Computed values

PBEsol ΔSCF on r²SCAN+rVV10 geometries predicts that a surface Hf atom (bonded to 6 O, and to Cl of the adsorbate; 1.3 Å below the adsorbate-free surface's top heavy atom; one of 4 alike) beside reacted SiMeCl3 (split into CH3Cl2Si (on Hf and O) and Cl (on Hf)) on pristine (-111) facet of m-HfO₂ (surface coverage 0.76 nm⁻²) (remark: its lab check passed, but had no case like this; other products may be lower; less sure for a transition metal in a compound) has a Hf 4f7/2 binding energy shift relative to the substrate peak of 0.13 eV.